First-principles data

r2SCAN+rVV10 predicts that Na2Sr2OTe2 (I4/mmm) has a density of 4.43 g/cm³, an energy above competing phases of 38 meV/atom and a cohesive energy of 3.89 eV/atom.

DFT (r2SCAN) gives LaBiSb4 (P21/m) a density of 7.07 g/cm³.

r2SCAN+D4 gives PBr2Cl (P2_12_12_1) a density of 3.01 g/cm³ and an energy above competing phases of 5 meV/atom.

DFT-PBE gives MnSO4 (manganese sulfate) (I4_1/amd) a density of 3.57 g/cm³, an energy above competing phases of 65 meV/atom and a cohesive energy of 4.58 eV/atom. When MnSO4 (α, Cmcm) is measured, the density is 3.46 g/cm³ (X-ray density, from lattice constants).

DFT (r2SCAN) gives HfTaN2 (P63/mmc) a density of 14.56 g/cm³, an energy above competing phases of 171 meV/atom, a cohesive energy of 7.44 eV/atom and a states at Fermi level of 0.45 per eV per atom.

rev-vdW-DF2 predicts that ZnGeAs2 (zinc germanium arsenide) (Pm) has a density of 5.20 g/cm³, an energy above competing phases of 24 meV/atom and a states at Fermi level of 0.03 per eV per atom. Experimentally, ZnGeAs2 (chalcopyrite, I-42d) has a density of 5.32 g/cm³.

DFT (r2SCAN) gives MnCl2 (manganese(II) chloride) (I-42d) a density of 2.51 g/cm³, an energy above competing phases of 60 meV/atom and a cohesive energy of 3.50 eV/atom. In the lab, MnCl2 (C19, R-3m) shows a density of 2.977 g/cm³. In the lab, MnCl2 (R-3m) shows a cohesive energy of 3.5 eV per atom (heats of formation).

DFT-PBE gives V2CP MAX phase a density of 5.41 g/cm³, an energy above competing phases of -17 meV/atom, a cohesive energy of 6.24 eV/atom and a states at Fermi level of 0.47 per eV per atom. Experimentally, it has a density of 5.38 g/cm³.